DFT results

Calculations on an O vacancy holding one H (charge 0; as H on metal; the missing O was bonded to 1 In and 2 Ga; nearest metals Ga at 1.8 Å, Ga at 2.2 Å, In at 2.4 Å, In at 3.2 Å and In at 3.7 Å) in a-InGaZnO4 cooled at a rate of 3 × 10¹² K/s with HSE06 (remark: not checked against measurements; a learned potential made the glass; a separate and much higher structure than the next lower charge's; it may ionize in a larger cell) yield an energy relative to the average of the two neighboring charge states (positive if this form is never stable) of 3.06 eV.

With HSE06, we obtain for an O vacancy holding one H (charge 0; as H on metal; the missing O was bonded to 1 In, 1 Ga and 1 Zn; nearest metals Ga at 1.7 Å, Zn at 1.9 Å, In at 2.5 Å, In at 3.7 Å and In at 3.9 Å) in amorphous multicomponent oxide with In, Ga and Zn cations in a mole ratio of 2:1:1 (remark: not checked against measurements; a learned potential made the glass; it may ionize in a larger cell) an energy relative to the average of the two neighboring charge states (positive if this form is never stable) of 2.05 eV.